Computed values

Within DFT-HSE06, oxygen vacancy with incorporated nitrogen near the interface between amorphous Al2O3 and the amorphous InGaZnO4 beneath it (a-Al2O3 side of interface 1, d = 1.2 Å) (remark: one site in one model; includes a wider rearrangement of the stack; an unsure charge correction; this method missed its lab check) is found to have a thermodynamic transition level ε(+4/+2) relative to the valence band maximum of amorphous InGaZnO4 of 1.26 eV.
a Ga vacancy with added H near the interface of amorphous SiO2 on amorphous InGaZnO4 (model 2) (2.4 Å into the amorphous InGaZnO4 from interface 1) was studied in DFT-r2SCAN (remark: one site in one model; a metastable level in HSE06; the glass itself may hold the carrier; the defect moves or rebonds away from this site; includes a wider rearrangement of the stack; its depth differs with its charge; the same calculation in HSE06 missed its lab check), where its thermodynamic transition level ε(0/-1) relative to the valence band maximum of amorphous InGaZnO4 equals 1.34 eV.
Within HISS, extra H atom at an interstitial site near the amorphous HfO2/amorphous InGaZnO4 interface (depth of 0.3 Å in amorphous HfO2 from interface 1, 1 O neighbor(s) in charge state +1, 1 In and 1 Zn neighbor(s) in charge state -1) (remark: one site in one model; a metastable level in HSE06; its depth differs with its charge; the same calculation in HSE06 missed its lab check) is found to have a thermodynamic transition level ε(0/-1) relative to the valence band maximum of amorphous InGaZnO4 of 1.46 eV.